| formula | space group | system | method | lattice constant a [Å] | lattice constant c [Å] | mean distance from the doped site to its 4 nearest neighbours [Å] | change in volume per atom [%] |
|---|---|---|---|---|---|---|---|
| lanthanum lutetium oxide (LaLuO3) | P3m1 | substitutional Ca on the Lu site (Ca_Lu), 1 in 6 | PBE | 3.787 | 6.003 | 2.327 | 1.360 |